We ran HSE06 (partly with r2SCAN force constants) + T-matrix and Boltzmann transport on an interstitial Mo atom in cubic BAs (F4̄3m) (neutral, 1e20 defects/cm³, 300 K, relaxation-time approximation) (remark: the same calculation in r2SCAN missed its lab check; from a small supercell, whose images affect the defect strongly) and found that its phonon frequency f_50 at 50% of the accumulated κ_ph is 1.3 THz and its phonon MFP at 50% thermal conductivity accumulation is 1700 nm.
We ran r2SCAN + T-matrix and Boltzmann transport on a W atom occupying a Ge lattice site in zinc-blende GeSi (F4̄3m) (ordered model, charge -2, no free-carrier scattering, 1e20 defects/cm³, 300 K, relaxation-time approximation) (remark: this method missed its lab check on dopants that give free carriers; the real, disordered material conducts heat much less well) and found that its phonon frequency f_50 at 50% of the accumulated κ_ph is 1.4 THz and its phonon MFP at 50% thermal conductivity accumulation is 550 nm.
We ran PBEsol (partly with r2SCAN force constants) + T-matrix and Boltzmann transport on an O atom occupying a Sb lattice site in AlSb (charge +1, O relaxed off the site, no free-carrier scattering, 1e20 defects/cm³, 300 K, relaxation-time approximation) (remark: the same calculation in r2SCAN missed its lab check on dopants that give free carriers; the defect's scattering is probably a little low) and found that its phonon frequency f_50 at 50% of the accumulated κ_ph is 0.73 THz and its phonon MFP at 50% thermal conductivity accumulation is 450 nm.
When a Gd atom occupying an In lattice site in bixbyite In₂O₃ (Ia3̄) (C2-symmetric In site, neutral, 1e20 defects/cm³, 300 K, relaxation-time approximation) is calculated with PBEsol (partly with r2SCAN force constants) + T-matrix and Boltzmann transport (remark: the same calculation in r2SCAN missed its lab check), the phonon frequency f_50 at 50% of the accumulated κ_ph is 1.5 THz and the phonon MFP at 50% thermal conductivity accumulation is 130 nm.